DFT results

| crystal | method | remark | result |
|---|---|---|---|
| isolated Cu adatom at an In-alloyed B-type step edge on Cu(111) (In in alternate edge sites) | RPBE | the same calculation in r2SCAN+rVV10 missed its lab check on barriers; the adatom is metastable, as it's lower once it enters or rearranges the surface; the added element's arrangement is assumed | hopping barrier on the upper terrace 0.054 eV; hopping barrier along the step's foot 0.310 eV; barrier for descending the step by a hop, from its upper edge 0.430 eV; Ehrlich-Schwoebel barrier by a hop (descent saddle less terrace saddle) 0.330 eV; barrier for descending the step by exchange, from its upper edge 0.083 eV; Ehrlich-Schwoebel barrier by exchange (descent saddle less terrace saddle) -0.017 eV |
| single Cu adatom at a triangular-microfacet step edge (B step) on the (111) face of Al | r2SCAN+rVV10 | this method missed its lab check on barriers | hopping barrier on the upper terrace 0.041 eV; hopping barrier along the step's foot 0.489 eV; barrier for descending the step by a hop, from its upper edge 0.393 eV; Ehrlich-Schwoebel barrier by a hop (descent saddle less terrace saddle) 0.341 eV; barrier for descending the step by exchange, from its upper edge 0.014 eV; Ehrlich-Schwoebel barrier by exchange (descent saddle less terrace saddle) -0.037 eV |
| lone molybdenum adatom at a close-packed step on Mo(110) whose edge has tin in every second site | RPBE | the same calculation in r2SCAN+rVV10 missed its lab check on barriers; the adatom is metastable, as it's lower once it enters or rearranges the surface; the added element's arrangement is assumed | hopping barrier on the upper terrace 0.557 eV; hopping barrier along the step's foot 0.762 eV; barrier for descending the step by a hop, from its upper edge 1.937 eV; Ehrlich-Schwoebel barrier by a hop (descent saddle less terrace saddle) 2.024 eV; barrier for descending the step by exchange, from its upper edge 0.643 eV; Ehrlich-Schwoebel barrier by exchange (descent saddle less terrace saddle) 0.731 eV |
| a single Ir adatom at a B step (with a triangular microfacet), with Al in every second site of its edge, of Ir(111) | PBEsol | the same calculation in r2SCAN+rVV10 missed its lab check on barriers; the adatom is metastable, as it's lower once it enters or rearranges the surface; the added element's arrangement is assumed | hopping barrier on the upper terrace 0.332 eV; hopping barrier along the step's foot 0.850 eV; barrier for descending the step by a hop, from its upper edge 0.853 eV; Ehrlich-Schwoebel barrier by a hop (descent saddle less terrace saddle) 0.069 eV; barrier for descending the step by exchange, from its upper edge 0.039 eV; Ehrlich-Schwoebel barrier by exchange (descent saddle less terrace saddle) -0.745 eV |
| single Rh adatom at an A-type step on Rh(111) with 50% Ru in the edge row, at every other site | r2SCAN+rVV10 | this method missed its lab check on barriers; the slab's magnetism may be an artefact; the added element's arrangement is assumed | hopping barrier on the upper terrace 0.181 eV; barrier for descending the step by a hop, from its upper edge 0.538 eV; Ehrlich-Schwoebel barrier by a hop (descent saddle less terrace saddle) 0.209 eV; barrier for descending the step by exchange, from its upper edge 0.269 eV; Ehrlich-Schwoebel barrier by exchange (descent saddle less terrace saddle) -0.060 eV |